DFT results

Y6InSi2Se3 (space group C2/m) by r²SCAN+rVV10 => interband contribution to ε2 at 3 eV 7.4, interband contribution to ε2 at 5 eV 6.7
rhombohedral Sc-Zr-Rh compound Sc₂Zr₂Rh₃ (space group R-3m, no. 166) by DFT-r2SCAN => interband contribution to ε2 at 3 eV 11, interband contribution to ε2 at 5 eV 12
BaCa (space group Pmma) by DFT-r2SCAN => interband contribution to ε2 at 3 eV 3.2, interband contribution to ε2 at 5 eV 2.4
Pd6SnSbTe (space group I4mm) by DFT-r2SCAN => interband contribution to ε2 at 0.5 eV 67, interband contribution to ε2 at 0.75 eV 48, interband contribution to ε2 at 1 eV 50, interband contribution to ε2 at 1.25 eV 42, interband contribution to ε2 at 1.5 eV 38, interband contribution to ε2 at 2 eV 19
CrNi5As (space group P4/mmm) by DFT-r2SCAN => interband contribution to ε2 at 3 eV 14, interband contribution to ε2 at 5 eV 7.4
orthorhombic Ta-Rh-Zn compound TaRh₆Zn₅ (space group Cmmm, no. 65) by DFT-r2SCAN => interband contribution to ε2 at 3 eV 18, interband contribution to ε2 at 5 eV 8.5
Sc2ZrZn5 (space group I4/mmm) by DFT-r2SCAN => interband contribution to ε2 at 3 eV 16, interband contribution to ε2 at 5 eV 9.0
MgSn2Sb2 (space group Cmc21) by r²SCAN+rVV10 => interband contribution to ε2 at 0.5 eV 43, interband contribution to ε2 at 0.75 eV 79, interband contribution to ε2 at 1 eV 69, interband contribution to ε2 at 1.25 eV 54, interband contribution to ε2 at 1.5 eV 40, interband contribution to ε2 at 2 eV 35